First-principles data

| Crystal | Case | Functional | Remark | Result |
|---|---|---|---|---|
| gaseous CH2FCF2 | name: 1,1,2-trifluoroethyl radical | CCSD(T)//ωB97X-D3(BJ) | not checked against measurements | vertical ionization energy 9.81 eV; vertical electron affinity 0.30 eV; adiabatic electron affinity (the anion is in loosely held pieces) 2.26 eV; anion vertical detachment energy (the anion is in loosely held pieces) 4.44 eV |
| gaseous Be(OH)2 | name: dihydroxoberyllium | B2GP-PLYP-D3(BJ)//ωB97X-D3(BJ) | not checked against measurements | vertical ionization energy 11.95 eV; adiabatic ionization energy 11.53 eV |
| gaseous GaMe2(NH2) | name: amidodimethylgallium | ωB97M-V//ωB97X-D3(BJ) | - | vertical ionization energy 9.32 eV |
| gaseous PtF6 | name: platinum hexafluoride | PBE0-D3(BJ)//ωB97X-D3(BJ) | not checked against measurements; includes a large, rough spin-orbit shift | vertical ionization energy 13.61 eV |
| gaseous RhOCl | name: chlorooxorhodium | B2GP-PLYP-D3(BJ)//ωB97X-D3(BJ) | not checked against measurements | vertical ionization energy 10.42 eV; adiabatic electron affinity 2.86 eV; anion vertical detachment energy 3.22 eV |
| gaseous TiCl3(NH2) | name: amidotrichlorotitanium | r²SCAN-D4//ωB97X-D3(BJ) | not checked against measurements | vertical ionization energy 10.07 eV; adiabatic ionization energy 9.63 eV; vertical electron affinity 1.33 eV; adiabatic electron affinity 1.86 eV; anion vertical detachment energy 2.21 eV |
| gaseous GaOBr | name: bromooxogallium | r²SCAN-D4//ωB97X-D3(BJ) | not checked against measurements | vertical ionization energy 10.11 eV; adiabatic ionization energy 9.90 eV; vertical electron affinity 0.90 eV; adiabatic electron affinity 1.93 eV; anion vertical detachment energy 3.00 eV |
| gaseous Sn(O2CH)2 | name: bis(formato)tin | ωB97M-V//ωB97X-D3(BJ) | not checked against measurements | vertical ionization energy 9.75 eV; adiabatic ionization energy 9.29 eV; adiabatic electron affinity (the anion is rearranged) 0.96 eV; anion vertical detachment energy (the anion is rearranged) 1.95 eV |